Calculated properties

Calculations on the (10-11) NiCoSi4 surface [R-3m, #166] (half a plane of Ni termination above Si) with r2SCAN yield a surface energy of 2.07 J/m².

Calculations on the (111) Al2Ba surface [Fd-3m, #227] (half a plane of Al termination above Ba) with r2SCAN yield a surface energy of 0.48 J/m².

Calculations on the (010) GaCo5 surface [C2/m, #12] (half a plane of CoGa termination above 2 Co) with r2SCAN yield a surface energy of 2.23 J/m².

With r2SCAN, we obtain for the (11-1) Na4P4O8N4H4·2H2O surface [C2/c, #15] (H (out of PONH3) termination above OH (out of NaO2NH2), H (out of NaO2H), O, NaO2 (out of NaO2H), NaONH (out of NaO2NH2), PH, Na, PONH2 (out of PONH3) and NaPO) a surface energy of 0.36 J/m².